DFT results

With DFT-HSE06, we obtain for Ta substituting for Sc in Y2ScAg in P4/mmm (1 in 8) a substitution energy of 0.6 eV.
Calculations on Pt substituting for Rh (site 1 of 3) in Sc2Ir3Rh3B4 in P2/m (1 in 6) with DFT-PBEsol yield a density of states within about 0.4 eV of the Fermi level of 0.404 states/eV per atom.
Calculations on an atomically thin sheet of WMoSSe3 in No. 26 (1L) with HSE12+SOC (remark: doubtful) yield an electron affinity of 3.7 eV.
Calculations on Sb substituting for Bi in Sc4BiSe2 in P21/m (1 in 4) with DFT-PBEsol yield a substitution energy of -0.6 eV.